We ran PBE on Mo2Rh (Fm-3m) and found that its electronic density of states near the Fermi level (within about 0.2 eV) is 1.185 states/eV per atom and its ⟨v_F⟩ is 3.560 10⁵ m/s.